mBEEF gives the (1 1 0) facet of orthorhombic Ta2CN in Cmc2_1 (8.2 Å film) (remark: doubtful: it includes the strain energy of another functional's geometry) a surface formation energy of 2.65 J m⁻². r²SCAN+rVV10 predicts that a neutral vacancy on the Si sublattice in Ni3Nb2Si Laves phase (36-atom cell) (remark: doubtful: the average over energy may be far from the value at the Fermi level itself, and can even change the other way) has a mean density of states in a window of roughly ±0.4 eV centred on EF of 1.167 states/eV per atom. r²SCAN+SOC gives monoclinic ScLu3C3 in Cc an average electron effective mass of 0.23 m_e. DFT-r2SCAN predicts that the (0 0 1) facet of orthorhombic AuCsTe in Pmma (14.5 Å film) has a CBM depth below vacuum of 2.08 eV. PET-OMat-S+D3(BJ) (machine-learned potential) gives a neutral Se vacancy (site 1 of 3) in Cd2Hg2Se3Te in P1 (32-atom cell, from the pure elements) a defect formation energy of 1.66 eV. DFT-PBEsol predicts that neutral Zn on the Si site (site 1 of 3) in tetragonal ZnRh3La2Si4 in P-4m2 (40-atom cell, from the pure elements) has a defect formation energy of 1.27 eV. PET-OMAD-S (machine-learned potential) predicts that orthorhombic Au5LuY2 in Amm2 has a VRH shear modulus G of 34.84 GPa, a polycrystalline Young's modulus (Hill) of 93.51 GPa, a frequency of the highest optical mode at Γ in the computed cell of 161.7 cm⁻¹, an isotropic Poisson ratio (VRH) of 0.342, a longitudinal sound velocity vl (polycrystalline) of 3.324 km s⁻¹ and a speed of sound (shear waves, polycrystal) of 1.629 km s⁻¹. DFT-HSE06 gives Co substituting for Ni in Nb5Ni4P4 in P-1 (1 in 8) a mean density of states in a window of roughly ±0.4 eV centred on EF of 0.330 states/eV per atom. DFT-r2SCAN gives neutral H at an interstitial site in monoclinic Al2In3NP4 in Cm (30-atom cell, from the pure elements) a defect formation energy of 0.38 eV. DFT-PBEsol gives Zr incorporated on the Ca sublattice in cubic antiperovskite Ca3GeO (1 in 21) a ΔE_sub of 1.83 eV. DFT (LDA) gives B incorporated on the Si sublattice (next to 1 Ge, 2 Si and 1 Sn) in orthorhombic ordered Si0.5Ge0.375Sn0.125 in Cmm2 (1 in 16) (remark: doubtful: it includes the strain energy of another functional's geometry) a ΔE_sub of 0.66 eV. DFT-PBEsol gives the (1 1 0) facet of tetragonal Al3CoRh2 in P4/mmm (8.3 Å film) a work function Φ of 4.94 eV. DFT-PBEsol gives Zn substituting for Fe (site 1 of 4) in Fe9CoPt2 in P4/mmm (1 in 18) an a of 4.023 Å, a lattice constant c of 8.948 Å, an average nearest-neighbor distance at the 14-coordinate dopant site of 2.668 Å and a relative change in mean atomic volume of 0.186 %. WC predicts that In substituting for Zn in Cu2ZnSiSe4 in I-42m (1 in 4) (remark: doubtful: it includes the strain energy of another functional's geometry) has a ΔE_sub of 1.10 eV. DFT-PBEsol predicts that neutral H at an interstitial site in monoclinic Ga9Fe13 in C2/m (44-atom cell) has a mean density of states in a window of roughly ±0.4 eV centred on EF of 0.763 states/eV per atom, a spin polarization near the Fermi level of -40.81 %, a total spin moment ms of the cell of 51.02 Bohr magnetons and a largest single-site spin moment (m_max) of 2.179 Bohr magnetons. DFT-HSE06 predicts that C substituting for N (site 2 of 3) in Ga2AlN3 in Cc (1 in 24) has a ΔE_sub of 4.24 eV.